Simulation summary

Within GGA-PBEsol, In2CuSn [C2/m] (at 2 GPa) is found to have a maximum distance from Cu to its first-shell neighbors of 2.687 Å and a relative volume change of -3.044 %.

AuCuAl4 [Cccm] (-1.2% uniaxial strain along [100]) was studied in GGA-PBEsol, where its maximum distance from Cu to its first-shell neighbors equals 2.655 Å and its avg. transverse strain ε$_{T}$ equals 0.322 %.

AuCu$_{2}$Sn$_{3}$ [Cm, No. 8] ((001)-plane biaxial strain: +0.75%) was studied in r²SCAN, where its maximum distance from Cu to its first-shell neighbors equals 2.871 Å and its strain perpendicular to the (001) plane equals -0.741 %.

Within GGA-PBE, Cu2H2OS [Pm] is found to have a maximum distance from Cu to its first-shell neighbors of 2.605 Å.

Within GGA-PBE, Ag$_{5}$CuSn$_{2}$ [Pmm2, No. 25] is found to have a maximum distance from Cu to its first-shell neighbors of 3.040 Å.

Within GGA-PBEsol, NiCu$_{2}$Al [P2/m, No. 10] ((010)-plane biaxial strain: +2.4%) is found to have a maximum distance from Cu to its first-shell neighbors of 2.656 Å and a strain perpendicular to the (010) plane of -2.418 %.

Within r²SCAN, Cu$_{12}$Sn$_{3}$Sb [Pmm2, No. 25] ((001)-plane biaxial strain: +0.75%) is found to have a maximum distance from Cu to its first-shell neighbors of 3.001 Å and a strain perpendicular to the (001) plane of -1.208 %.

LiNi3Cu3Sn [Amm2] (-0.8% biaxial strain in the (100) plane) was studied in r²SCAN, where its maximum distance from Cu to its first-shell neighbors equals 2.693 Å and its strain perpendicular to the (100) plane equals 0.540 %.

Within r²SCAN, CsCuBr3 [C2221] (-0.5% biaxial strain in the (010) plane) is found to have a maximum distance from Cu to its first-shell neighbors of 2.523 Å and a strain perpendicular to the (010) plane of 0.310 %.

CuAgInSn [P3m1, No. 156] ((10$\bar{1}$0)-plane biaxial strain: +2%) was studied in GGA-PBEsol (remark: doubtful), where its maximum distance from Cu to its first-shell neighbors equals 2.725 Å.

Cu$_{6}$AlGe [Pmm2, No. 25] ((100)-plane biaxial strain: -1%) was studied in GGA-PBEsol, where its maximum distance from Cu to its first-shell neighbors equals 2.595 Å and its strain perpendicular to the (100) plane equals 0.752 %.

CuGaAsBr [I2$_{1}$2$_{1}$2$_{1}$, No. 24] (-2.25% uniaxial strain parallel to [100]) was studied in GGA-PBE, where its maximum distance from Cu to its first-shell neighbors equals 2.635 Å and its avg. transverse strain ε$_{T}$ equals 0.835 %.

Cu$_{2}$NiSn [Amm2, No. 38] (+2.25% uniaxial strain parallel to [100]) was studied in GGA-PBEsol, where its maximum distance from Cu to its first-shell neighbors equals 2.880 Å and its avg. transverse strain ε$_{T}$ equals -0.718 %.

In3Cu5O4 [C2] (+2.25% biaxial strain in the (100) plane) was studied in GGA-PBE, where its maximum distance from Cu to its first-shell neighbors equals 1.863 Å and its strain perpendicular to the (100) plane equals -3.081 %.

Cu$_{5}$CoSn$_{2}$ [Pmm2, No. 25] (10 GPa) was studied in GGA-PBE, where its maximum distance from Cu to its first-shell neighbors equals 2.904 Å and its relative volume change equals -6.790 %.

PdAu$_{4}$Cu$_{3}$Sn$_{4}$ [C2/m, No. 12] (-1.6% uniaxial strain parallel to [010]) was studied in GGA-PBE, where its maximum distance from Cu to its first-shell neighbors equals 2.963 Å and its avg. transverse strain ε$_{T}$ equals 0.701 %.

Ru$_{2}$CuAl [Pmn2$_{1}$, No. 31] ((001)-plane biaxial strain: +4.5%) was studied in GGA-PBEsol, where its maximum distance from Cu to its first-shell neighbors equals 2.789 Å and its strain perpendicular to the (001) plane equals -3.355 %.

Within GGA-PBE, CuGe$_{3}$Te$_{4}$ [Cmmm, No. 65] (6 GPa) is found to have a maximum distance from Cu to its first-shell neighbors of 2.770 Å and a relative volume change of -8.728 %.

Within GGA-PBEsol, CoNiCu [Imm2] (+3% biaxial strain in the (100) plane) is found to have a maximum distance from Cu to its first-shell neighbors of 2.540 Å and a strain perpendicular to the (100) plane of -1.779 %.

Within GGA-PBE, SrCu2O3 [Cmmm] (-1% biaxial strain in the (001) plane) is found to have a maximum distance from Cu to its first-shell neighbors of 1.971 Å.

Within GGA-PBE, ordered Ba$_{0.5}$Sr$_{0.5}$CuO$_{2}$ [Amm2, No. 38] (+0.8% uniaxial strain parallel to [100]) is found to have a maximum distance from Cu to its first-shell neighbors of 2.051 Å and an avg. transverse strain ε$_{T}$ of -0.187 %.

Within GGA-PBEsol, CsCu$_{2}$Br$_{3}$ [Cmcm, No. 63] is found to have a maximum distance from Cu to its first-shell neighbors of 2.613 Å.

Within GGA-PBEsol, Co$_{5}$Cu$_{3}$ [Fmm2, No. 42] ((010)-plane biaxial strain: -0.5%) is found to have a maximum distance from Cu to its first-shell neighbors of 2.515 Å and a strain perpendicular to the (010) plane of 0.322 %.

Within LDA, Ag3Cu3Sn2 [Pmm2] is found to have a maximum distance from Cu to its first-shell neighbors of 3.054 Å.

Within GGA-PBE, KCu$_{2}$NbSe$_{4}$ [Ama2, No. 40] (4 GPa) is found to have a maximum distance from Cu to its first-shell neighbors of 2.414 Å and a relative volume change of -12.74 %.

RuCoCuAl3 [Amm2] (-2.4% uniaxial strain along [100]) was studied in GGA-PBE, where its maximum distance from Cu to its first-shell neighbors equals 2.934 Å and its avg. transverse strain ε$_{T}$ equals 0.868 %.

Within r²SCAN, AgCu$_{2}$Sn [Pm, No. 6] (+2.4% uniaxial strain parallel to [001]) is found to have a maximum distance from Cu to its first-shell neighbors of 3.350 Å and an avg. transverse strain ε$_{T}$ of -0.807 %.

Within GGA-PBEsol, Co$_{3}$Cu$_{3}$Sn$_{2}$ [Pmm2, No. 25] (+2.4% uniaxial strain parallel to [100]) is found to have a maximum distance from Cu to its first-shell neighbors of 2.817 Å and an avg. transverse strain ε$_{T}$ of -0.728 %.

Within rev-vdW-DF2, copper dichloride (CuCl$_{2}$) [Pnnm, No. 58] ((010)-plane biaxial strain: -1%) is found to have a maximum distance from Cu to its first-shell neighbors of 2.262 Å and a strain perpendicular to the (010) plane of 0.983 %.

CuGaCd [Pmmm] was studied in GGA-PBEsol, where its maximum distance from Cu to its first-shell neighbors equals 2.773 Å.

CuZr$_{2}$ [C2/m, No. 12] ((010)-plane biaxial strain: -3.6%) was studied in GGA-PBEsol, where its maximum distance from Cu to its first-shell neighbors equals 3.359 Å and its strain perpendicular to the (010) plane equals 4.799 %.

Within rev-vdW-DF2, CuBiH4 [Cmmm] (at 4 GPa) is found to have a maximum distance from Cu to its first-shell neighbors of 1.788 Å and a relative volume change of -6.258 %.